La3O3Se(11-23) surface (space group R-3, rhombohedral) by DFT (r2SCAN) -> VBM depth below vacuum 2.35 eV
YCuTeSe(10-2) surface (space group P2_1/c, monoclinic) by r2SCAN+rVV10 -> VBM depth below vacuum 4.87 eV
BaCdAsF(102) surface (space group P4/nmm, tetragonal) by r2SCAN+rVV10 -> VBM depth below vacuum 3.51 eV
lanarkite-type Pb2MoO5(11-1) surface by DFT (r2SCAN) -> VBM depth below vacuum 5.26 eV
CaMg2Sb2(10-11) surface (space group P-3m1, trigonal) by DFT (r2SCAN) -> VBM depth below vacuum 4.04 eV
wolframite NiWO4(010) surface by DFT (r2SCAN) -> VBM depth below vacuum 6.50 eV
NiSc4O8(112) surface (space group Cmmm, orthorhombic), spin-paired calculation by r2SCAN+U+rVV10 -> VBM depth below vacuum 5.74 eV
δ-Y2S3(10-2) surface (space group P2_1/m, monoclinic) by DFT (r2SCAN) -> VBM depth below vacuum 6.61 eV
ZnAlSbS (space group R3m), (11-20) surface by r2SCAN+rVV10 -> VBM depth below vacuum 5.05 eV
PdN6O14(100) surface (space group P2_1/c, monoclinic) by r2SCAN+rVV10 -> VBM depth below vacuum 5.82 eV
Sr3ZnTa2O9(01-12) surface (space group P-3m1, trigonal) by DFT (r2SCAN) -> VBM depth below vacuum 5.86 eV
Y2O2(TeO3) (space group P2_1/c, monoclinic), (100) facet by DFT (r2SCAN) -> VBM depth below vacuum 6.00 eV